{"compound": "Sc2IrCo", "space_group": "Fm-3m", "system": "(110) surface, 4.4 Å film", "method": "BEEF-vdW", "net magnetic moment μ [Bohr magnetons per atom]": 0.0}
{"compound": "PtAu4", "space_group": "#87", "system": "neutral Au monovacancy (V_Au), Pt-rich limit, 30-atom supercell", "method": "DFT (PBEsol)", "ΔE_f [eV]": 1.0}